DFT (r2SCAN) gives GeLiNbO5 (Pnma) (remark: without LO-TO splitting) a highest-frequency Γ mode without LO–TO splitting of 959 cm⁻¹. DFT (r2SCAN) gives Al3F19Sr5 (I4/m) (remark: has imaginary modes; without LO-TO splitting) a highest-frequency Γ mode without LO–TO splitting of 715 cm⁻¹. r2SCAN+U predicts that Ba2FeV2O8(OH) (P21/m) (remark: has imaginary modes; without LO-TO splitting) has a highest-frequency Γ mode without LO–TO splitting of 3339 cm⁻¹. DFT (r2SCAN) predicts that monazite-type plutonium(III) orthophosphate (remark: without LO-TO splitting) has a highest-frequency Γ mode without LO–TO splitting of 1083 cm⁻¹. r2SCAN+rVV10 gives LiPSe4Zn (I-4) (remark: without LO-TO splitting) a highest-frequency Γ mode without LO–TO splitting of 433 cm⁻¹. DFT (r2SCAN) predicts that LiNbO3-type lithium osmate (remark: without LO-TO splitting) has a highest-frequency Γ mode without LO–TO splitting of 778 cm⁻¹. DFT (r2SCAN) predicts that AuGeSc (P6_3mc) (remark: without LO-TO splitting) has a highest-frequency Γ mode without LO–TO splitting of 255 cm⁻¹. r2SCAN+rVV10 predicts that defect chalcopyrite CdIn2Se4 (I-4) (remark: without LO-TO splitting) has a highest-frequency Γ mode without LO–TO splitting of 220 cm⁻¹. DFT (r2SCAN) predicts that GaLa3O6 (Cmc2_1) (remark: without LO-TO splitting) has a highest-frequency Γ mode without LO–TO splitting of 641 cm⁻¹. DFT (r2SCAN) predicts that Mn3GaVSe8 (R3m) (remark: without LO-TO splitting) has a highest-frequency Γ mode without LO–TO splitting of 269 cm⁻¹. r2SCAN+rVV10 gives Cu2MoS4 (P-42m) (remark: without LO-TO splitting) a highest-frequency Γ mode without LO–TO splitting of 458 cm⁻¹. DFT (r2SCAN) gives B3FeMn (Cmcm) (remark: without LO-TO splitting) a highest-frequency Γ mode without LO–TO splitting of 889 cm⁻¹.